ZnPt₂Y₂ in Immm was studied in r2SCAN meta-GGA, where its average Bader charge of Y equals 1.70 e, its average Bader charge of Pt equals -1.69 e and its average Bader charge of Zn equals -0.03 e.